Computed values

compound	space group	functional	result
RbCaBr2F	P4/mmm, no. 123	r²SCAN+rVV10	effective hole mass parallel to the ab plane 2.3 m_e; c-axis hole effective mass 1.2 m_e
C8H20N6NiS2	P-1, no. 2	r²SCAN+rVV10	m* of holes at 7° from the a-axis 8.3 m_e; effective mass of holes in a direction inclined at 6° to [011] 47 m_e
LuOBr	P4/nmm, no. 129	r²SCAN+rVV10	effective hole mass parallel to the ab plane 2.4 m_e; c-axis hole effective mass 1.1 m_e
FeClF	P4_2/mmc, no. 131	r²SCAN+U	effective hole mass parallel to the ab plane 14 m_e
BiV5O10	C2/m, no. 12	r²SCAN+U	mh at 6° to the (100) plane normal 3.4 m_e; hole effective mass at 6° from the c axis 8.1 m_e; hole effective mass along the b axis 12 m_e
C13H10Br2FNO	P-1, no. 2	r²SCAN+rVV10	hole effective mass at 10° from the c axis 10 m_e; effective mass of holes in a direction inclined at 18° to [110] 16 m_e
Rb2SOF4	Cmcm, no. 63	r2SCAN	hole effective mass along [100] 5.7 m_e; c-axis hole effective mass 35 m_e
RbAuH2	I4/mcm	r2SCAN	effective hole mass parallel to the ab plane 1.2 m_e; c-axis hole effective mass 0.40 m_e